[HSE06] orthorhombic InScSrO4 [Cmc21] (remark: doubtful: it includes the strain energy of another functional's geometry): energy of mixing from SrSc2O4 and SrIn2O4 in the Cmcm structure = 13.68 meV/atom